First-principles data

Calculations on a bilayer of α-In2Se3 (fourfold side down) on α-In2Se3 (fourfold side up) midway between AcBbA BcCaB and AcBbA CaAbC stacking (under a normal load of 1 GPa, stacking sequence read from the bottom, uppercase = anion) with LDA (remark: not checked against measurements; a layer's own planes slip at some shifts, so it may keep its form only by symmetry) yield an energy (enthalpy) relative to AcBbA BcCaB stacking of 34.18 meV per unit cell and an interlayer spacing between the facing atomic planes of 2.877 Å.